Computed values

Task: estimate the DFT-PBEsol result for In3GaPAs3 [No. 25] (+0.75% uniaxial strain along [100]).
Answer: maximum first-shell Ga–neighbour separation r_max 2.495 angstrom and ⟨ε_⊥⟩ -0.242 %